Calculated properties

Compound, Space group, Functional, Result
WRh2Pt4, C2/m, r²SCAN, elastic stiffness constant C44 154 GPa; elastic stiffness constant C55 105 GPa; elastic stiffness constant C66 159 GPa; elastic stiffness constant C15 -15.5 GPa; elastic stiffness constant C25 1.5 GPa; elastic stiffness constant C35 21.7 GPa
LiUZrS4, Imma, r²SCAN, ΔEf -1.80 eV/atom